Simulation summary

Mo3Si (Pm-3n), added Os atom, having taken the site of one Si, which it pushed off
functional: r2SCAN meta-GGA
Bader charge of Os: -1.41 e
magnetic moment of Os: 0 μB
relaxation volume: 24.3 Å³
shortest Os-Si distance: 2.32 Å
shortest Os-Mo distance: 2.65 Å

cubic ruthenium monosilicide (Pm-3m, #221), Os hopping between interstitial positions
functional: r2SCAN meta-GGA
Bader charge of Os (in the lowest state): -1.03 e
magnetic moment of Os (in the lowest state): 0 μB
relaxation volume (in the lowest state): 28.0 Å³
shortest Os-Si distance (in the lowest state): 2.55 Å
shortest Os-Ru distance (in the lowest state): 2.93 Å

MoP (P-6m2), Os on Mo's site
functional: r2SCAN meta-GGA
Bader charge of Os: -0.04 e
magnetic moment of Os: 0 μB
relaxation volume: -1.4 Å³
shortest Os-P distance: 2.46 Å
shortest Os-Mo distance: 3.14 Å

tetragonal tungsten disilicide (I4/mmm, #139), Os hopping between interstitial positions
functional: r2SCAN meta-GGA
Bader charge of Os (in the lowest state): -3.19 e
magnetic moment of Os (in the lowest state): 0 μB
relaxation volume (in the lowest state): 29.1 Å³
shortest Os-Si distance (in the lowest state): 2.17 Å
shortest Os-W distance (in the lowest state): 2.67 Å

hexagonal molybdenum monocarbide (P-6m2, #187), Os-on-C substitution (OsC)
functional: r2SCAN meta-GGA
Bader charge of Os: -0.61 e
magnetic moment of Os: 0 μB
relaxation volume: 16.0 Å³
shortest Os-C distance: 2.20 Å
shortest Os-Mo distance: 2.32 Å

cubic TiRu (Pm-3m, #221), Os-on-Ru substitution (OsRu)
functional: r2SCAN meta-GGA
Bader charge of Os: -1.82 e
magnetic moment of Os: 0 μB
relaxation volume: 0.5 Å³
shortest Os-Ti distance: 2.66 Å
shortest Os-Ru distance: 3.07 Å

cubic copper (Fm-3m, #225), substitutional Os impurity (OsCu)
functional: r2SCAN meta-GGA
Bader charge of Os: -0.41 e
magnetic moment of Os: 0 μB
relaxation volume: 3.8 Å³
shortest Os-Cu distance: 2.56 Å